{"compound": "AlN", "space_group": "P63mc", "system": "wurtzite structure, under a constant hydrostatic pressure of 8 GPa, in tension along [0001], other stresses relaxed, stress and strain counted from the hydrostatic state", "method": "HSE06 on r²SCAN geometries", "remark": "not checked against measurements", "ideal tensile strength (estimated at r2SCAN's peak strain) [GPa]": 52.7}